First-principles data

MACE-MPA-0 (machine-learned potential) run on Cu3Ba2O5 [Immm], (0 1 0) facet, 3.9 Å film finished: E_surf = 0.48 J/m2
optB86b-vdW run on AlFe2Si [P4/mmm], (1 1 0) facet, 15.7 Å film (remark: doubtful: it includes the strain energy of another functional's geometry) finished: E_surf = 2.53 J/m2
DFT (LDA) run on Sr2N2Cl [C2/c], (010) surface, 6.1 Å film (remark: doubtful: it includes the strain energy of another functional's geometry) finished: E_surf = 0.89 J/m2
DFT (r2SCAN) run on RhRu5 [C2/m], (1 0 0) facet, 4.7 Å film finished: E_surf = 3.05 J/m2
PET-OMat-S (machine-learned potential) run on Sn4NiCo [R-3m], (11-20) facet, 8.7 Å film finished: E_surf = 0.69 J/m2
DFT (r2SCAN) run on VScO3 [R-3], (0001) facet, 9.3 Å film finished: E_surf = 1.45 J/m2
DFT (LDA) run on ZnSnSbBi [R3m], (11-20) facet, 9.1 Å film (remark: doubtful: it includes the strain energy of another functional's geometry) finished: E_surf = 0.53 J/m2
r2SCAN+SOC run on CaHgI2 [R-3m], (11-20) surface, 11.0 Å film (remark: doubtful: it includes the strain energy of another functional's geometry) finished: E_surf = 0.18 J/m2
r2SCAN+D4 run on LaAg2Zn [R-3m], (11-20) surface, 11.4 Å film finished: E_surf = 1.11 J/m2
SevenNet-0 (machine-learned potential) run on BiSc2SbO8 [Cmmm], (0 1 0) facet, 10.4 Å film finished: E_surf = 0.50 J/m2
rev-vdW-DF2 run on Bi2Ni [Pa-3], (1 1 0) facet, 9.2 Å film (remark: doubtful: it includes the strain energy of another functional's geometry) finished: E_surf = 0.67 J/m2
hybrid DFT (HSE06) run on Sc6SiSe3S2 [C2/m], (0 1 0) facet, 5.6 Å film (remark: doubtful: it includes the strain energy of another functional's geometry) finished: E_surf = 0.97 J/m2
r2SCAN+SOC run on CuBaAs [I41md], (1 1 0) facet, 6.2 Å film (remark: doubtful: it includes the strain energy of another functional's geometry) finished: E_surf = 0.57 J/m2
r2SCAN+D3(BJ) run on CdCa2O3 [Immm], (0 0 1) facet, 10.0 Å film finished: E_surf = 1.86 J/m2
SevenNet-0 (machine-learned potential) run on D022 NbAl3 [I4/mmm], (100) surface, 5.7 Å film finished: E_surf = 1.50 J/m2
AM05 run on NiPt2Fe [I-4m2], (1 0 0) facet, 7.4 Å film (remark: doubtful: it includes the strain energy of another functional's geometry) finished: E_surf = 2.51 J/m2
optPBE-vdW run on NiPrGe2 [Cmcm], (0 0 1) facet, 4.2 Å film (remark: doubtful: it includes the strain energy of another functional's geometry) finished: E_surf = 1.07 J/m2
WC run on In5Y4Sr [P4/mmm], (1 1 0) facet, 10.6 Å film (remark: doubtful: it includes the strain energy of another functional's geometry) finished: E_surf = 0.95 J/m2
DFT (PBEsol) run on Mg2BN2Br [C2/c], (0 0 1) facet, 12.2 Å film finished: E_surf = 0.55 J/m2
PET-MAD-S 1.6 (machine-learned potential) run on AlAg8 [I4/mmm], (0 0 1) facet, 4.1 Å film finished: E_surf = 1.03 J/m2
DFT (r2SCAN) run on AlIrO4 [Cmmm], (1 0 0) facet, 12.4 Å film finished: E_surf = 2.51 J/m2
HSE12s+SOC run on AuScBa [P4/nmm], (1 0 0) facet, 14.5 Å film (remark: doubtful: it includes the strain energy of another functional's geometry) finished: E_surf = 0.70 J/m2
DFT (r2SCAN) run on Bi3SeS3 [P21/m], (0 1 0) facet, 5.7 Å film finished: E_surf = 0.32 J/m2
DFT (r2SCAN) run on ZrHfN2 [P63/mmc], (11-20) facet, 6.3 Å film finished: E_surf = 2.67 J/m2
vdW-DF2 run on NaAsS2 [C2/c], (0 0 1) facet, 8.2 Å film (remark: doubtful: it includes the strain energy of another functional's geometry) finished: E_surf = 0.20 J/m2
DFT (PBEsol) run on Ni3CaSb2 [C2/m], (1 0 0) facet, 21.3 Å film finished: E_surf = 1.13 J/m2
rMS-RPBEl run on MgHf2Ni2 [P4/mbm], (100) surface, 10.8 Å film (remark: doubtful: it includes the strain energy of another functional's geometry) finished: E_surf = 1.96 J/m2
EAM (force field) run on Pt2Mo [Immm], (0 0 1) facet, 16.5 Å film finished: E_surf = 2.28 J/m2
DFT (r2SCAN) run on ZnPt5Ta4 [P4/mmm], (1 0 1) facet, 11.1 Å film finished: E_surf = 2.61 J/m2
r2SCAN+SOC run on Al4MgSr [P6/mmm], (10-10) facet, 4.0 Å film finished: E_surf = 0.99 J/m2
DFT (r2SCAN) run on RhSc3 [Pnma], (0 1 0) facet, 8.4 Å film finished: E_surf = 1.35 J/m2
PET-OMAD-S (machine-learned potential) run on Sn4CuAu2 [C2/m], (0 0 1) facet, 17.6 Å film finished: E_surf = 0.53 J/m2